Simulation summary

With r2SCAN+U, we obtain for Li2BiCo3O8 [R-3m] a κC/(κP + κC) at T = 300 K (r2SCAN+U phonon BTE) of 1 %, a κ_lat along the lowest-conductivity axis (T = 300 K, BTE, r²SCAN+U) of 23.94 W/(m K), a lattice thermal conductivity anisotropy κ_max/κ_min at 300 K (r2SCAN+U, BTE) of 1.06, a mean phonon Γ/ω (r2SCAN+U, 300 K) of 0.7 %, a four-phonon contribution to the total scattering rate of heat-carrying phonons at 300 K (BTE, r2SCAN+U) of 4 % and a largest principal value of the r2SCAN+U BTE lattice thermal conductivity tensor at 300 K of 25.28 W/(m K).